According to r2SCAN + T-matrix and Boltzmann transport, Fe substituting for Zn in IGZO in R3m (ordered model, q = +2, spin moment 4 μB, without phonon-carrier scattering, n_def = 1×10²⁰ cm⁻³) (remark: this method missed its lab check on dopants that give free carriers; leaves out scattering by the defect's spin or reorientation; the real, disordered material conducts heat much less well) has a mean phonon-defect scattering rate at 0.5 THz (mass perturbation only) of 0.00011 ns⁻¹, a mean phonon-defect scattering rate at 1 THz (mass perturbation only) of 0.0019 ns⁻¹, a mean phonon-defect scattering rate at 1.5 THz (mass perturbation only) of 0.010 ns⁻¹, a mean phonon-defect scattering rate at 2 THz (mass perturbation only) of 0.044 ns⁻¹, a mean phonon-defect scattering rate at 3 THz (mass perturbation only) of 0.64 ns⁻¹ and a mean phonon-defect scattering rate at 4 THz (mass perturbation only) of 2.2 ns⁻¹.